DFT results

When the (-1 1 11)/(-7 7 5) asymmetric [110] tilt boundary with a misorientation of 55.9° in CsCl-structured NiAl is calculated with PBEsol + Landauer transport (remark: the same calculation in r2SCAN missed its lab check on pure metals' clean boundaries; a form of nearly equal energy has another resistance), the resistance-area product is 0.735 fΩ m², the average reflection probability R for electrons incident from the (-1 1 11) grain is 40.8 %, the average reflection probability R for electrons incident from the (-7 7 5) grain is 45.4 % and the Landauer conductance per unit area is 0.5871 ×10¹⁵ S/m².
When an In atom (bonded to 6 O; to 5 O without the defect; 2.70 Å from the defect) at interstitial H (charge +1; as a hydroxyl; nearest metals Ga at 2.4 Å, Zn at 2.6 Å, In at 2.7 Å, Ga at 2.8 Å and In at 2.9 Å) in amorphous phase of In-Ga-Zn-O with 2:2:1 cation stoichiometry is calculated with r²SCAN (remark: not checked against measurements; a learned potential made the glass; without the cell's charged background, about 0.2 eV higher per unit of positive charge; with the core hole its sign may differ), the In 1s BE shift (initial state only) vs. mean In BE of the defect-free film is 0.09 eV and the initial-state contribution to the In 1s binding energy shift, referenced to the same atom with no defect present is 0.31 eV.